CuPt-ordered GaP0.5As0.5, neutral As vacancy (V(As)), 28-atom supercell, referenced to the pure elements; LDA (remark: doubtful: it includes the strain energy of another functional's geometry); defect formation enthalpy ΔHf 3.4 eV
Si7C (#215), neutral Si antisite on the C site (Si(C)), 32-atom cell, Si-rich growth conditions; GGA-PBE; defect formation enthalpy ΔHf -0.1 eV
ordered GeS0.25Se0.25Te0.5 (#6), neutral Se interstitial (Se(i)), -1.5% biaxial strain in the (010) plane of the ordered structure, 32-atom supercell, referenced to the pure elements; vdW-DF-C09 (remark: doubtful: it includes the strain energy of another functional's geometry); defect formation enthalpy ΔHf 1.7 eV
AlN, neutral Al vacancy (V(Al)), 36-atom cell, Al-rich growth conditions; LDA (remark: doubtful: it includes the strain energy of another functional's geometry); defect formation enthalpy ΔHf 9.9 eV
W2Se3Te (P-3m1), neutral Te vacancy, 36-atom cell, from the pure elements; PET-OMAD-S (machine-learned potential) (remark: doubtful: it includes the strain energy of another functional's geometry); defect formation enthalpy ΔHf 2.6 eV
Co3Ti3GeSi2 (#157), neutral Ge antisite on the Si site (Ge(Si)), 27-atom supercell, referenced to the pure elements; r²SCAN; defect formation enthalpy ΔHf 0.5 eV
Ge2SiN4 (#122), neutral Ge antisite on the Si site (Ge(Si)), 28-atom supercell, referenced to the pure elements; LDA (remark: doubtful: it includes the strain energy of another functional's geometry); defect formation enthalpy ΔHf 2.8 eV
Si (Cmcm), neutral H interstitial, under +1% of biaxial strain in the (11-20) plane, 32-atom cell, from the pure elements; optB88-vdW (remark: doubtful: it includes the strain energy of another functional's geometry); defect formation enthalpy ΔHf 1.6 eV